Calculated properties

PBEsol run on NiPtMn2 (I4/mmm, tetragonal) (remark: not the ground state) finished: magnetization M = 2.19 μB per atom
PBE run on MnSnGe (P4/nmm, tetragonal), (100) slab, 10.8 Å thick film (remark: not the ground state) finished: magnetization M = 0.93 μB per atom
PBE run on MnSb (P63/mmc, hexagonal), (11-20) slab, 6.0 Å thick film finished: magnetization M = 1.70 μB per atom
LDA run on CoNi3 (P63/mmc, hexagonal) finished: magnetization M = 0.90 μB per atom [experiment: Co0.25Ni0.75 (alloy, Fm-3m): saturation moment per atom = 0.89 μB]
rev-vdW-DF2 run on MnAs (Pnma, orthorhombic), (001) slab, 8.9 Å thick film finished: magnetization M = 1.01 μB per atom
LDA run on HfTi2VO8 (Cm, monoclinic) finished: magnetization M = 0.08 μB per atom
PBE run on Fe2TeO6 (P42/mnm), (001) surface, 13.4 Å film (remark: not the ground state) finished: magnetization M = 0.81 μB per atom
PBEsol run on MnFe2Co (P4mm, tetragonal) finished: magnetization M = 1.96 μB per atom